HSE06 (relaxed in HSE06) gives interstitial O in amorphous InGaZnO4 (at a site where it rests at charge 0 as a peroxide ion, with O bonded to Ga at 2.04 Å, Zn at 2.16 Å, In at 2.27 Å, and O bonded to Ga at 2.06 Å, Ga at 2.15 Å, In at 2.42 Å) (remark: a learned potential made the glass; not checked against measurements, and a related check on crystals missed; one site in one model) an effective U of the defect of -0.54 eV.
r²SCAN ΔSCF predicts that an interstitial hydrogen atom paired with an interstitial hydrogen atom (Hᵢ–Hᵢ) in bromellite (BeO) (charge 0, atom: O with 4 Be at 1.61 to 1.72 Å, 1.8 Å from the defect) (remark: such values missed their lab check) has an O 1s core-electron binding energy shift (ΔCEBE) relative to the pristine lattice of -0.28 eV, an O 1s BE shift due to initial-state effects, relative to the perfect lattice of -0.16 eV and a core-hole screening component of the oxygen 1s XPS chemical shift vs. the defect-free crystal of -0.12 eV.
ωB97M-V//ωB97X-D3(BJ) gives the gas-phase dissociative ionization e⁻ + InMe2(OtBu) → InMe(OtBu)⁺ + CH3 + 2 e⁻ (remark: not checked against measurements) a thermodynamic energy threshold E_thr at 0 K of 8.97 eV.
PBEsol + Boltzmann transport with a constant mean free path gives La₃N₆Ta₂ (I4/mmm) (r2SCAN structure) (remark: not checked against measurements) a transverse ordinary magnetoresistance Δρ/ρ0 (three-axis mean, B × mean free path = 100 T·nm) of 1.4 %, a transverse ordinary magnetoresistance Δρ/ρ0 (three-axis mean, B × mean free path = 1000 T·nm) of 46 %, an orbital Δρ∥/ρ0 averaged over three axes at Bℓ = 100 T·nm of 0.60 % and an orbital Δρ∥/ρ0 averaged over three axes at Bℓ = 1000 T·nm of 7.5 %.